SiC in F-43m, recoiling C atom, bonded to 4 Si, 184-atom cell at 0 K, kicked about 3° off [110], 33° from pointing at a bonded neighbour, on a line that passes 0.2 Å from the C atom 3.1 Å ahead, one trajectory after a recoil of 24.8 eV
functional: DFT (r2SCAN)
remark: not checked against measurements
trajectory maximum of E_pot − E_pot(perfect crystal): 20.95 eV